DFT results

## α-cristobalite SiO2(101) with 4.9 single silanols per nm², reaction O-Si(nPr)Cl2* + H → O-SiCl2* + C3H8 (ligand's removal by a hydrogen atom; following O-H* + Si(nPr)Cl3 → O-Si(nPr)Cl2* + HCl; the grafted Si is bonded to one O of the surface), 1.63 nm² cell
ωB97M-V//r2SCAN+rVV10 results
remark: not checked against measurements
E_ads before reaction (negative = bound): 0.08 eV
energy of the separated products relative to the separated reactants: -0.24 eV
energy change from separated reactants to products still adsorbed on the surface: -0.49 eV
energy required to desorb the gaseous product: 0.24 eV

## H-covered Si(001)-2×1, strained by −1.5% in its plane, reaction SiCl2(g) + H* → SiHCl2* (insertion in a surface bond) at a surface Si atom, 2.29 nm² slab cell
rev-vdW-DF2//r2SCAN+rVV10 results
remark: not checked against measurements
E_ads before reaction (negative = bound): -0.51 eV
reaction energy from separated reactants to product: -1.72 eV